Simulation summary

freestanding (100)-oriented nonpolar Pbcn HfO₂ thin film with a thickness of 6 cation layers, indexed in a 4.9 × 5.7 × 5.2 Å basis, double-sided replacement of oxygen with NH, 1 per side per 30 Å² cell by PBEsol on r2SCAN+rVV10 geometries (remark: not checked against measurements; it may have no barrier to the lower form; only metastable) => γ_surf (mean of both faces, relative to the crystal and free NH3 and H2O at 0 K) 2.57 J m⁻², energy with respect to the bulk monoclinic (P21/c) phase and isolated NH₃ and H₂O molecules at 0 K 928.7 meV per cation, surface functionalization energy per O replaced by NH (from the bare film, reactant NH₃, byproduct H₂O, negative if downhill) 1.193 eV
clean GaSb (110), reaction Si2H6(g) → SiH3* + SiH3* (dissociative adsorption; SiH3 goes to the Sb atom and SiH3 to the Ga atom) at two bonded surface atoms (bare Ga and bare Sb), periodic surface cell, 1.58 nm² by RPBE//r2SCAN+rVV10 (remark: r2SCAN+rVV10 missed its lab check on barriers) => E_a (relative to the adsorbed state) 1.39 eV, saddle-point energy relative to the separated reactants 1.64 eV, reverse activation barrier E_a(rev) 1.64 eV, overall reaction barrier, maximum energy rise from any state to a subsequent state 1.64 eV
quartz-type GeO₂, complex of an interstitial H atom and the Ge vacancy, charge -1, C1 symmetry, local vibrational mode: the 5th highest of 5, mostly of atoms other than the defect's H and O, in a phonon gap by DFT-r2SCAN => fractional contribution to the mode kinetic energy from a Ge neighbour 1.81 Å away from the O of the defect 0.30, squared amplitude of the normalized mass-weighted eigenvector on a nearby O atom (larger value of 2 such atoms) 0.16, fraction of the mode's kinetic energy on a nearby Ge atom 0.14, normalised kinetic energy distribution (KED) weight of the O atom contributing less to the mode out of 2 nearby 0.08, proportion of the vibrational mode's kinetic energy localised on the oxygen of the defect 0.03
bare CoSi2(111), ending in a Si-Co-Si trilayer, ordered monolayer of the amine C18H39N (R-NH2 → RNH2*, R = octadecyl), 3.28 molecules per nm², 2 per cell by r2SCAN+rVV10 on rev-vdW-DF2 geometries (remark: this kind of calculation missed its lab check; such changes were mostly too negative) => change in work function after coating (Δφ) -2.91 eV
amorphous In-Ga-Zn oxide (In:Ga:Zn = 2:3:1), Ga atom (bonded to 5 O at 1.88 to 2.04 Å), defect-free, quenched sample 5 by LAK on r2SCAN geometries (remark: such values missed their lab check; a learned potential made the glass) => ⁷¹Ga quadrupolar coupling constant C_Q 24.4 MHz
amorphous In-Ga-Zn oxide (In:Ga:Zn = 5:1:6), O atom (neighbours Zn at 1.97 Å (which has 5 O), In at 2.20 Å (6 O), In at 2.27 Å (4 O), In at 2.28 Å (5 O); 3.11 Å from the defect) at an O vacancy holding one H (charge 0; as H on metal; the missing O was bonded to 2 In and 2 Zn; nearest metals Zn at 1.9 Å, In at 2.0 Å, In at 2.0 Å, Zn at 2.3 Å and Zn at 3.1 Å) by LAK on r2SCAN geometries (remark: a learned potential made the glass; it may ionize in a larger cell; this form is never the stable one in HSE06) => N_s↑ − N_s↓ in the atom's PAW sphere 0.009 electrons, p-projected spin density integrated over the atomic PAW sphere 0.090 electrons
O1 Zn1, complex of a Mg atom occupying a Zn lattice site and an Ag atom occupying a Zn lattice site, charge -1, atom: Mg with 4 O at 1.91 to 1.96 Å, part of the defect by r2SCAN ΔSCF (remark: such values missed their lab check, which had only other elements; the frozen core may make Mg's shifts 10 to 20% too large) => Mg 2p core-level binding energy shift relative to substitutional Mg on the Zn site in charge state 0 -0.55 eV, Mg 2p BE shift due to initial-state effects, relative to the Mg-on-Zn defect at q = 0 -0.52 eV, core-hole screening contribution to the Mg 2p binding-energy shift with respect to substitutional Mg_Zn with charge 0 -0.03 eV
otherwise bare β2(2×4)-reconstructed InAs(001) surface, reaction H2(g) + Cl* → H* + HCl(g) (exchange with a surface group; the molecule's H atom bonds to the surface group's Cl atom, and the rest of the molecule stays on the surface) at a surface In atom at the trench's edge, H on an adjacent As, 2.96 nm² surface cell by RPBE//r2SCAN+rVV10 (remark: not checked against measurements) => ΔE_ads before reaction (negative if bound) 0.03 eV, reaction energy from separated reactants to separated products 1.06 eV, reaction energy from separated reactants to adsorbed products, before desorption 1.27 eV, desorption energy of the gaseous product -0.21 eV
Cl replacing Si at the coincidence-lattice interface between Si-terminated NiSi₂(111) and Ta-terminated TaN(0001) in the WC structure, Si replaced by a solute atom 0.6 Å from the interface, coverage one solute per 0.88 nm², 7 and 12 surface cells matched, relative rotation 10.9°, TaN strained -1% and -1% by DFT-r2SCAN (remark: not checked against measurements; an idealized interface, with no sites tried inside the TaN) => segregation energy relative to a substitutional site in bulk NiSi₂ (negative = favorable segregation) -1.11 eV
BH₂N(C(CH₃)(NCH₃))(CH₃)* → Me-amd* + BH₂* on the Co(0001) surface, Me-amd: N,N'-dimethylacetamidinate by optB88-vdW//rev-vdW-DF2 (remark: the same calculation in rev-vdW-DF2 missed its lab check; a lower, chelated state may have been missed) => activation energy from the adsorbed reactant 0.83 eV
Ga-Zn-O in the amorphous phase (Ga:Zn at. ratio 1:1), O atom (bonded to 1 Ga and 3 Zn at 1.84 to 2.13 Å), melt-quench model no. 6, without defects by r2SCAN with semicore states (remark: such values missed their lab check; a learned potential made the glass) => oxygen-17 quadrupolar coupling C_Q -3.11 MHz
diffusion of H along the (112̄1)[11̄00] symmetric tilt GB in hcp Ru by DFT-PBEsol (remark: the same calculation in r2SCAN missed its lab check) => total activation energy for diffusion along [11̄00] 0.55 eV, total activation energy for diffusion along [112̄6̄] 0.55 eV, activation energy in the easiest direction minus the bulk value -0.03 eV, difference between grain-boundary and bulk activation energies plus segregation energy (lowest-barrier direction) -0.02 eV
Sr and Ge co-doped wurtzite GaN (8.33% and 8.33% of cation sites, respectively), zero stress, single Ga₄₀Sr₄Ge₄N₄₈ SQS, homogeneous polarization switching via the nonpolar h-BN-like phase by r2SCAN+rVV10 (remark: this method missed its lab check; real films switch at far lower fields) => intrinsic E_c from the steepest slope of the path (forward) 44.2 MV/cm, intrinsic coercive field from the maximum slope of the switching path, backward 44.9 MV/cm
non-crystalline In₂O₃, In atom (bonded to 6 O; 3.67 Å from the defect) at interstitial H (charge -1; as H on metal; nearest metals In at 1.7 Å, In at 2.2 Å, In at 2.6 Å, In at 2.8 Å and In at 2.9 Å) by DFT-r2SCAN (remark: such values missed their lab check, which had only other elements; a learned potential made the glass; usually not the lowest form at this charge) => ¹¹⁵In C_Q 112 MHz, EFG asymmetry parameter η 0.64
a-In–Ga–Zn–O with cation ratio In:Ga:Zn = 1:2:1, In atom (with a share of the trapped electrons; neighbours O at 2.14, 2.25, 2.35, 2.54 and 2.54 Å; nearest metal Ga at 2.70 Å; 3.58 Å from the defect) at interstitial H (charge -1; as a hydroxyl; nearest metals Zn at 2.5 Å, Zn at 2.5 Å, Ga at 2.6 Å, Ga at 2.6 Å and Ga at 2.9 Å) by r2SCAN ΔSCF (remark: not checked against measurements; a learned potential made the glass; metals trap two of the electrons, and in HSE06 such forms are almost never as stable as charge +1; includes a lasting rearrangement of the glass; without the cell's charged background, about 0.2 eV higher per unit of positive charge) => In 3d chemical shift in binding energy, referenced to the average of all In sites in the defect-free film -0.13 eV
CH₃N(CH₃)CH₂CHNCH₃ on Al-terminated Ni₂Al₃(101̄1) by detailed balance with unit sticking on r2SCAN+rVV10//rev-vdW-DF2 (remark: the same calculation in rev-vdW-DF2 missed its lab check on binding energies) => log10 of the thermal desorption rate constant k_des in s⁻¹ at 200 °C -13.9, log10 of the thermal desorption rate constant k_des in s⁻¹ at 300 °C -8.1, log10 of the thermal desorption rate constant k_des in s⁻¹ at 400 °C -4.0
hydroxylated (101) face of α-cristobalite (SiO₂) bearing 4.9 Q³ silanols per nm², etch step (*O)3SiBr + HF(g) → (*O)2SiBrF + *OH (HF breaking the Si-O back bond), supercell cross-section 1.63 nm² by RPBE//r2SCAN+rVV10 (remark: r2SCAN+rVV10 missed its lab check on barriers) => backward barrier 0.06 eV
N1 Ta1 (space group P6̄2m, No. 189), Ni atom occupying a Ta lattice site, lowest-energy inequivalent site, rich limits bounded by the elemental phases or spontaneous vacancy formation, competing compounds not considered by PBEsol on r2SCAN geometries (remark: not checked against measurements; may not be converged with the cell's size) => heat of solution of bulk nickel at the Ta-rich limit 3.56 eV, heat of solution of bulk nickel at the N-rich limit 0.87 eV
Si (space group Fd3̄m, No. 227), Zn on an interstitial site at the Shockley partial with a 90° angle between Burgers vector and dislocation line, Burgers vector 1/6⟨112⟩, line along ⟨110⟩, glide plane (111), core structure: glide set, with the single-period reconstruction, one defect per 15.4 Å of line by HSE06 on r2SCAN geometries (remark: the same calculation in r2SCAN missed its lab check; the clean core has a lower form, which was corrected for) => dislocation binding energy with the Fermi level at the middle of the band gap, positive if attractive, defect charge +1 in the bulk and 0 at the dislocation core 0.88 eV, E_b to the dislocation (q = +2, E_b > 0 attractive) 0.60 eV, E_b to the dislocation (q = +1, E_b > 0 attractive) 0.79 eV, E_b to the dislocation (q = 0, E_b > 0 attractive) 1.04 eV
an O vacancy near the interface of orthorhombic HfO2(100) on amorphous SiO2, 2.1 Å into the amorphous SiO2 from interface 2, at a site bonded to 2 Si by DFT-r2SCAN (remark: one site in one model; not converged with the cell's size; the same calculation in HSE06 missed its lab check) => Hubbard U of the defect level, U_eff, with q = +1 as the middle charge state -1.60 eV
initially bare Pd(111), after adsorbing 11.4 F per nm², reaction HF(g) → F(surface) + 1/2 H2(g), 0.79 nm² cell by rev-vdW-DF2//r2SCAN+rVV10 (remark: r2SCAN+rVV10 missed its lab check; a rebuilt layer, which a real surface needn't reach; its electronic state is in doubt; r2SCAN+rVV10's magnetism here may be an artefact) => cumulative average reaction energy up to this coverage, starting from zero 0.74 eV
Al₂O₃ (amorphous, bare surface), Si atom (in C4H12NSi; bonded to N and 2 C, and to O of the surface) of reacted SiMe3(NMe2) (split into C4H12NSi (on Al and O) and CH3 (on Al)), surface coverage 0.90 nm⁻² by PBEsol ΔSCF on r2SCAN+rVV10 geometries (remark: not checked against measurements; one small patch, and a learned potential made the glass; other products may be lower) => chemical shift of the silicon 2p3/2 binding energy relative to Si with one N and 3 C neighbours in N,N-dimethyltrimethylsilylamine vapour 1.42 eV
Ga-Zn-O in the amorphous phase (Ga:Zn at. ratio 5:1), O atom (bonded to 2 Ga and 1 Zn; 3.00 Å from the defect) at an O vacancy holding two H (charge +2; as one H on metal and a hydroxyl; the missing O was bonded to 3 Ga; nearest metals Ga at 1.9 Å, Ga at 2.0 Å, Ga at 2.1 Å, Zn at 3.0 Å and Ga at 3.1 Å) by DFT-r2SCAN (remark: such values missed their lab check; a learned potential made the glass) => oxygen-17 quadrupolar coupling C_Q 4.77 MHz, EFG asymmetry parameter η 0.62
the reaction CH3CH(CH3)OH* → CH3CH(CH2)OH* + H* on Ir(111) precovered with 2.9 CH2CHCH2 per nm², 1.03 nm² cell by optB88-vdW//rev-vdW-DF2 (remark: the same calculation in rev-vdW-DF2 missed its lab check on clean surfaces' barriers; the layer rearranges into a higher form than its reference, and a lower one may exist) => activation energy from the adsorbed reactant 0.99 eV, change in apparent activation energy relative to the clean surface, both measured from the gas phase 0.52 eV